{"formula": "α-cristobalite SiO2(101) with 4.9 single silanols per nm²", "case": "band of the Si-O stretch of O bonded to Hf and Si (mixed with the Hf-O stretch of O bonded to Hf and Si; one mode per cell) at the reacting site after the step O-HfCl3* + H2O2 → O-HfCl2(OOH)* + HCl (earlier: HfCl4 binds at O-H and loses Cl as HCl), 1.6 nm² cell", "xc": "GGA-PBEsol", "remark": "not checked against measurements; the product may have lower forms; rough, from few k-points", "per-cell infrared absorption intensity summed over x and y in the surface plane [km/mol]": 310}